Task: estimate the r2SCAN meta-GGA result for a Lu_Hf center in monoclinic HfO2 in P21/c (charge -1, atom: Hf with 7 O at 2.03 to 2.25 Å, 3.3 Å from the defect).
Answer: ground-state q_Bader(Hf) 2.65 e and Bader charge difference Δq of Hf (defective minus pristine crystal) -0.01 e